tetragonal intermetallic CoPdNi$_2$(110) (space group P4/mmm, #123), 5.4 Å thick film | vdW-DF2 | work function: 5.25 eV